Calculated properties

WZn₄O₇ (space group F-43m), under biaxial strain of +2% in the (111) plane, other dimensions fixed | LDA (remark: doubtful) | elastic strain energy 11.00 meV per atom